Task: estimate the PBEsol result for MnPd4Pt (space group C2/m) (+2% biaxial strain in the (001) plane).
Answer: lattice constant a 4.834 Å, lattice constant b 8.358 Å, lattice constant c 4.681 Å, density 12.64 g/cm³, mean distance to the nearest neighbour 2.717 Å and shortest distance from Pt to its first shell of neighbours 2.718 Å

Task: estimate the EAM (force field) result for tetragonal Cu2MoPt3 (space group P4/mmm, tetragonal) ((001) plane strained biaxially by -1%).
Answer: volume 14 Å³ per atom

Task: estimate the BLYP result for monoclinic Bi2PS2 (space group C2/m, monoclinic) (remark: doubtful: it includes the strain energy of another functional's geometry).
Answer: formation energy -0.1 eV per atom

Task: estimate the r²SCAN result for orthorhombic BaHfS4Sr (space group Cmmm, orthorhombic) ((001) plane strained biaxially by +1%).
Answer: volume 27 Å³ per atom

Task: estimate the rev-vdW-DF2 result for rhombohedral Bi2O4Sr (space group R-3m, rhombohedral).
Answer: bulk modulus 54 GPa

Q: What does HSE06 give for Ba5SrLa2In8 (space group I4/mmm) (+1% biaxial strain in the (100) plane)?
A: The calculated band gap is 0.0 eV.

Q: What does rev-vdW-DF2 give for orthorhombic Ge4S3Se (space group Pmm2, orthorhombic)?
A: The calculated smallest direct gap is 0.818 eV.

Q: What does PET-OMat-S (machine-learned potential) give for orthorhombic MoNb2O8 (space group Cmm2, orthorhombic) (under an applied pressure of 7.5 GPa)?
A: The volume is 14 Å³ per atom.

Q: What does PBEsol give for rhombohedral Au3Ca2Ga (space group R-3m, rhombohedral) (cell parameters taken from Ca2Pd3Ga)?
A: The density of states within about 0.2 eV of the Fermi level is 0.427 states/eV per atom, the shear modulus (Hill average) is 44.08 GPa, the Young's modulus (Hill average) is 119.4 GPa, the elastic constant C11 is 188.3 GPa, the elastic constant C12 is 98.44 GPa and the elastic constant C13 is 112.2 GPa.

Q: What does PBEsol give for rhombohedral Ba2ClN (space group R-3m, rhombohedral)?
A: The lowest optical phonon at the zone centre (negative if imaginary) is 66.45 cm⁻¹.

Q: What does PBEsol give for rhombohedral IrNi3Si5Ti3 (space group R3m, rhombohedral) ((0001) plane strained biaxially by +1%)?
A: The volume is 15 Å³ per atom.

Q: What does PBEsol give for Mg3Y3PtCuAl (space group P-6)?
A: The lattice constant a is 7.665 Å, the lattice constant c is 3.823 Å, the density is 5.337 g/cm³ and the mean distance to the nearest neighbour is 2.798 Å.

Q: What does r²SCAN give for rhombohedral AsCdInTe (space group R3m, rhombohedral)?
A: The elastic constant C44 is 17.01 GPa, the Poisson's ratio (Hill average) is 0.314, the longitudinal speed of sound in a polycrystal is 3.636 km/s, the transverse speed of sound in a polycrystal is 1.893 km/s and the elastic Debye temperature is 199.3 K.

Task: estimate the r²SCAN result for fcc Mo.
Answer: lattice constant a 3.992 Å, density 10.02 g/cm³ and mean distance to the nearest neighbour 2.823 Å
Experimentally, Mo (Im-3m) has a density of 10.22 g/cm³ (at STP).

Task: estimate the PET-OMat-S (machine-learned potential) result for Ta3Zr3VBi2 (space group P-62m).
Answer: volume 21 Å³ per atom

Task: estimate the WC result for Sr2Zn4GeSi3 (space group P-4m2).
Answer: volume 19 Å³ per atom